DFT results

With ωB97M-V//r2SCAN+rVV10, we obtain for the ligand transfer F* + AlCl(CH3)2 → CH3* + AlFCl(CH3), which hands CH3 to a top Sc atom (originally bonded to 5 F) on ScF3(100), fivefold site (1.62 nm² surface cell) (remark: r2SCAN+rVV10 missed its lab check on barriers; a higher saddle may lie on the way; a lower path may exist; the barrier may be largely the molecule's release from another site) an activation barrier (from the adsorbed state) of 0.71 eV, a transition-state energy (relative to the separated reactants) of -1.62 eV and a reverse barrier (from the adsorbed products) of 0.21 eV.
With RPBE//r2SCAN+rVV10, we obtain for the reaction N-SiH3* + NH3 → N-SiH2(NH2)* + H2 (co-reactant's ligand exchange; following N-H* + SiH3(NiPr2) → N-SiH3* + HNiPr2; the grafted Si is bonded to one NH of the surface) on (0001) surface of β-Si3N4 covered by 6.0 NH2 and 6.0 NH per nm² (1.50 nm² surface cell) (remark: r2SCAN+rVV10 missed its lab check on barriers) an activation barrier (from the adsorbed state) of 1.55 eV, a transition-state energy (relative to the separated reactants) of 1.57 eV and a reverse barrier (from the adsorbed products) of 1.76 eV.
With rev-vdW-DF2//r2SCAN+rVV10, we obtain for the etch step (*Si)SiF3 + HF(g) → *SiH + SiF4(g) (HF breaking the last Si-Si back bond; once the site has reacted with 2 F2) on Si(100) 2×1 with both atoms of every dimer bearing one F (1.18 nm² surface cell) (remark: r2SCAN+rVV10 missed its lab check on barriers) an activation barrier (from the adsorbed state) of 1.50 eV, a transition-state energy (relative to the separated reactants) of 1.30 eV, a reverse barrier (from the adsorbed products) of 3.07 eV and an overall barrier (largest rise from any state to a later one, desorption included) of 1.50 eV.
Calculations on the reaction Ru(dmpd)2 → C14H21Ru* + H* (by C-H scission; Ru(dmpd)2 = bis(2,4-dimethylpentadienyl)ruthenium) on bare ruthenium(0001) (1.01 nm² supercell) with rev-vdW-DF2//r2SCAN+rVV10 (remark: r2SCAN+rVV10 missed its lab check on barriers; crowded by its periodic images; the adsorbed molecule has a nearly broken bond) yield an activation barrier (from the adsorbed state) of 0.06 eV.
With HSE06-D3(BJ)//r2SCAN+rVV10 with a ωB97M-V cluster correction, we obtain for the reaction SiCl4(g) → SiCl3* + Cl* (dissociative adsorption) at the two atoms of one dimer (bare Ge and bare Ge) on H-terminated Ge(001)-(2×1) except at the reaction site (2.56 nm² surface cell) (remark: r2SCAN+rVV10 missed its lab check on barriers) an activation barrier (from the adsorbed state) of 0.61 eV, a transition-state energy (relative to the separated reactants) of 0.02 eV, a reverse barrier of 1.96 eV and an overall barrier (largest rise from any state to a later one) of 0.61 eV.
With ωB97M-V//r2SCAN+rVV10, we obtain for the reaction O-H* + InMe3 → O-InMe2* + CH4 (first ligand exchange) on OH-terminated α-Al2O3(0001) with a bridging-OH coverage of 15.3 per nm² (1.37 nm² surface cell) (remark: r2SCAN+rVV10 missed its lab check on barriers) an activation barrier (from the adsorbed state) of 1.19 eV, a transition-state energy (relative to the separated reactants) of -0.10 eV and a reverse barrier (from the adsorbed products) of 1.63 eV.
Calculations on the reaction N-AlEt2* + NH3 + NH3 → N-AlEt(NH2)* + C2H6 + NH3 (co-reactant's ligand exchange; following N-H* + AlEt3 → N-AlEt2* + C2H6; the grafted Al is bonded to one N and one NH2 of the surface) on AlN(10-10) passivated with NH2 on Al and H on N, one on each top-layer atom (0.93 nm² surface cell) with ωB97M-V//r2SCAN+rVV10 (remark: r2SCAN+rVV10 missed its lab check on barriers; a higher saddle may lie on the way; a lower path may exist) yield an activation barrier (from the adsorbed state) of 2.00 eV, a transition-state energy (relative to the separated reactants) of 1.17 eV and a reverse barrier (from the adsorbed products) of 2.64 eV.
With rev-vdW-DF2//r2SCAN+rVV10, we obtain for the etch step *ZrF4 + *O + HF(g) + HF(g) → *ZrF4-F + *O-H + HF(g) (HF splitting its H-F bond over ZrF4 and O, with a second HF as the proton's relay) on fluorinated monoclinic ZrO2(-111), with 18.0 F per nm² (at a site with one Zr that starts bonded to O at 1.97, O at 1.99, O at 2.24, F at 2.02, F at 2.07, F at 2.16 and F at 2.36 Å, 1.33 nm² cell) (remark: not checked against measurements; the surface is metastable, as it has a lower form) an activation barrier (from the adsorbed state) of 1.20 eV, a transition-state energy (relative to the separated reactants) of 0.10 eV, a reverse barrier (from the adsorbed products) of 0.01 eV and an overall barrier (largest rise from any state to a later one, desorption included) of 1.66 eV.
Calculations on the reaction C5H9O2* + H2O → tBuCOOH + OH* at a full inhibitor layer of pivalic acid (bound by tBuCOOH → C5H9O2* + ½ H2; 3.4 per nm²) on bare copper(111) (1.48 nm² supercell) with RPBE//r2SCAN+rVV10 (remark: r2SCAN+rVV10 missed its lab check on layers' densities and losses; a higher saddle may lie on the way) yield an activation barrier (from the adsorbed state) of 0.73 eV and a transition-state energy (relative to the separated reactants) of 0.52 eV.
With optB88-vdW//r2SCAN+rVV10, we obtain for the reaction Hf(NEtMe)4 → Hf(NEtMe)3* + NEtMe* (with further changes of bonds; Hf(NEtMe)4 = tetrakis(ethylmethylamido)hafnium) on bare C54-TiSi2(001) (1.57 nm² cell) (remark: r2SCAN+rVV10 missed its lab check on barriers; includes a rearrangement of the surface; its electronic state is in doubt; other bonds change too; the saddle may be that of another motion; the slab has a lower form) an activation barrier (from the adsorbed state) of 0.55 eV.
With rev-vdW-DF2//r2SCAN+rVV10, we obtain for the reaction SiH4 → SiH3* + H* on pristine Si0.5Ge0.5(100) with tilted dimers in a p(2×2) arrangement (1.22 nm² supercell) (remark: r2SCAN+rVV10 missed its lab check on barriers; a lower path may exist; one random arrangement of the alloy) an activation barrier (from the adsorbed state) of 0.46 eV and a transition-state energy (relative to the separated reactants) of 0.13 eV.
With rev-vdW-DF2//r2SCAN+rVV10, we obtain for the reaction C2H5S* → C2H4 + SH* at a full inhibitor layer of diethyl sulfide (bound by Et2S → C2H5S* + C2H5*; 2.7 per nm²) on bare tungsten(110) (1.48 nm² supercell) (remark: r2SCAN+rVV10 missed its lab check on layers' densities and losses; a higher saddle may lie on the way) an activation barrier of 1.43 eV.